Calculated properties

* RuFe2Al3 (P4/mmm, tetragonal): PBEsol+DMFT largest paramagnetic-state d-shell local moment at long times 0.688 Bohr magnetons, largest instantaneous d-electron local moment 1.783 Bohr magnetons, m*/m_band 1.774
* Sr2Pt3Sn (R-3m): OFR2 density of states within about 0.4 eV of the Fermi energy 0.451 states/eV per atom
* ScTi2Co3 (P4/mmm, tetragonal), neutral antisite Co on the Ti sublattice (Co_Ti), 24-site supercell, all Δμ = 0 relative to the elemental phases: r²SCAN+rVV10 ΔE_f 1.50 eV
* CdI2-type nickel dioxide, substitutional In impurity at the Ni site (In_Ni), on 1 of 9 sublattice sites: r²SCAN+D3(BJ) net spin magnetization integrated over the cell 1 Bohr magnetons, highest spin moment of any atom 0.162 Bohr magnetons
* TiNb2 (I4/mmm): r2SCAN length of lattice vector a 3.309 Å, c-axis lattice parameter 9.698 Å
* YSc3In2N6 (Pm, monoclinic): optB86b-vdW calculated largest energy gap near the Fermi level 1.196 eV, calculated E_gap (HOMO-LUMO) 1.196 eV
* Sc10In3Sb3 (P-62m, hexagonal), substitutional Hf impurity at the Sc site (Hf_Sc) (next to 3 In, 3 Sb and 2 Sc), on 1 of 20 sublattice sites: HSE06 density of states within about 0.4 eV of the Fermi energy 0.521 states/eV per atom
* Lu2CAt2 (P-3m1, trigonal): HSE06+D3(BJ) calculated E_gap 0.66 eV
* Sc2ZrNi4Si4 (Immm, orthorhombic), substitutional Pb impurity at the Si site (Pb_Si) (6-fold site), on 1 of 16 sublattice sites: PET-MAD-S 1.6 (machine-learned potential) substitutional energy 2.47 eV
* tin arsenide (I4mm, tetragonal), (100) facet, 5.9 Å thin film: r2SCAN density of states within about 0.2 eV of the Fermi energy 0.634 states/eV per atom
* strontium iodide (R-3m, rhombohedral), substitutional Se impurity at the I site (Se_I) (site 2 of 2), on 1 of 16 sublattice sites: rVV10 (remark: doubtful: two programs disagree under rVV10) highest spin moment of any atom 0.622 Bohr magnetons
* CrPt6In (P4/mmm, tetragonal), substitutional Sn impurity at the In site (Sn_In), on 1 of 4 sublattice sites: PBEsol density of states within about 0.4 eV of the Fermi energy 0.918 states/eV per atom, spin polarization P close to the Fermi level 45.19 %, net spin magnetization integrated over the cell 9.843 Bohr magnetons, highest spin moment of any atom 2.553 Bohr magnetons
* Cu2InGaSe2Te2 (C2, monoclinic), (100) facet, 14.7 Å thin film: HSE06 calculated E_gap 1.69 eV
* Ga8As5Sb3 (Pmm2, orthorhombic): r2SCAN length of lattice vector a 4.138 Å, unit-cell parameter b 8.278 Å, c-axis lattice parameter 11.65 Å
* Mg3Cd2Zn2O7 (Cm, monoclinic): HSE06 calculated largest energy gap near the Fermi level 2.328 eV, calculated E_gap (HOMO-LUMO) 2.328 eV
* Ba8Au2P2TeSeS2 (Pm): PBEsol formation energy per atom -1.37 eV per atom
* Co4Ni (Immm, orthorhombic), (010) facet, 3.5 Å thin film: HSE12s (remark: doubtful: the cells may be in different spin or electronic states, so their differences needn't come from the stated change) net spin moment 1.97 μ_B/atom
* L12 TiIr3 (Pm-3m), (111) surface, 6.6 Å film: LDA (remark: doubtful: it includes the strain energy of another functional's geometry) specific surface energy 3.00 J m⁻²
* KAlC2O6 (R-3), neutral Al vacancy, 40-atom cell: LDA net spin magnetization integrated over the cell 3 Bohr magnetons, highest spin moment of any atom 0.322 Bohr magnetons
* Cd2HgZnTe4 (R3m), Bi substituting for Te (next to 1 Cd and 3 Hg), 1 in 16: r²SCAN+D3(BJ)-ATM (remark: doubtful: the moment doesn't fit the electron count, so bands are partly filled on this k-mesh) net spin magnetization integrated over the cell 0.556 Bohr magnetons, highest spin moment of any atom 0.130 Bohr magnetons
* ScZr3In3, (0001)-oriented film, film thickness ~12 Å, plane indexed on the ordered lattice: HSE06 workfunction 3.90 eV
* Cs5F4Cl (C2/m, monoclinic): PBEsol electron effective mass m* 0.41 m0
* ScFe4Al8 (I4/mmm, tetragonal), neutral Al-site vacancy (V_Al) (14-fold site), cell size N_atoms = 26: SCAN+rVV10 density of states within about 0.4 eV of the Fermi energy 0.506 states/eV per atom, spin polarization P close to the Fermi level -37.53 %, net spin magnetization integrated over the cell 14.02 Bohr magnetons, highest spin moment of any atom 2.083 Bohr magnetons
* VW2Cr3 (P4/mmm, tetragonal), (101) facet, 11.2 Å thin film: PBEsol+DMFT calculated E_gap 0.00 eV